Zr diffusion along the (11-21)[1-100] symmetric tilt grain boundary in hcp Ru by DFT (PBEsol) (remark: the same calculation in r2SCAN missed its lab check) => migration barrier of the pair of substitutional Zr and a vacancy on Ru sites (along [1-100]) 2.05 eV, migration barrier of the pair of substitutional Zr and a vacancy on Ru sites (along [11-2-6]) 2.05 eV